DFT results

Experimentally, Sn (I41/amd) has a bulk modulus of 52 GPa (polycrystal, annealed, commercial purity). Calculations on Sn (space group Cmcm) with r2SCAN+rVV10 yield a B$_{0}$ of 39 GPa.
Calculations on the (111) surface plane of tetragonal Hf$_{5}$Si$_{4}$ (hafnium silicide) (space group P4$_{1}$2$_{1}$2) with r2SCAN yield a surface energy per unit area of 2.17 J m⁻².